When an N atom (in C6H14NSi; bonded to 2 C and Si) of reacted SiH3(NiPr2) (split into C6H14NSi (on Ir) and 3 × H (on Ir)) on clean Ir(111) surface (coverage 0.98 per nm²) is calculated with r2SCAN on r2SCAN+rVV10 geometries (remark: other products may be lower), the atoms-in-molecules (AIM) charge on N in the ground state is -1.58 e, the final-state partial charge on N from Bader analysis, including the charge of the core hole is -1.35 e and the gain in QTAIM electron population of the adsorbate due to the core hole (exaggerates the charge transfer) is 0.72.

We ran HSE06 on r2SCAN+rVV10 geometries on wz-Al0.67Sc0.33N with a cation-site Lu concentration of 16.7% (stress-free, one quasi-random Al24Sc16Lu8N48 cell, lowest unconstrained path found for polarization reversal in 48 formula units) and found that its calculated bandgap energy (at the transition state) is 2.81 eV.